First-principles data

Task: estimate the r2SCAN with half a core hole result for the O atom (of those within 4 Å) whose 1s level changes most at an O vacancy (charge 0) in non-crystalline InGaZnO4 formed by cooling at 270 kelvin per picosecond (remark: such values missed their lab check; a learned potential made the glass; some sites aren't minima in HSE06; some sites include a lasting rearrangement of the glass).
Answer: spectral centre of mass of the O K-edge absorption (528 to 548 eV, 1 eV smearing, calibrated using the measured peak of ZnO, maximum among 16 sites) 539.08 eV, 1-standard-deviation spread in the center of gravity of the O K-edge absorption spectrum over 16 sites 0.21 eV, avg. O K-edge XAS ΔE_onset (16 sites, ref. same atom without defect) -0.51 eV, displacement of the oxygen K-edge absorption threshold energy from the same atom's defect-free value, minimum over 16 sites -1.07 eV, ΔE_onset (O K-edge XAS, same atom with defect minus without, max over 16 sites) -0.02 eV and site-to-site variation in the shift of the oxygen K-edge onset (1σ, 16 sites) 0.30 eV

Task: estimate the r2SCAN with a full core hole result for the O atom (of those within 4 Å) whose 1s level changes most at an O vacancy (charge 0) in amorphous In-Ga oxide (In:Ga = 1:1) (remark: such values missed their lab check; a learned potential made the glass; some sites may ionize in a larger cell; some sites aren't minima in HSE06; some sites include a lasting rearrangement of the glass).
Answer: spectral centre of mass of the O K-edge absorption (528 to 548 eV, 1 eV smearing, calibrated using the measured peak of ZnO, maximum among 16 sites) 539.24 eV, 1-standard-deviation spread in the center of gravity of the O K-edge absorption spectrum over 16 sites 0.36 eV, avg. O K-edge XAS ΔE_onset (16 sites, ref. same atom without defect) -0.25 eV, displacement of the oxygen K-edge absorption threshold energy from the same atom's defect-free value, minimum over 16 sites -0.61 eV, ΔE_onset (O K-edge XAS, same atom with defect minus without, max over 16 sites) 0.21 eV and site-to-site variation in the shift of the oxygen K-edge onset (1σ, 16 sites) 0.26 eV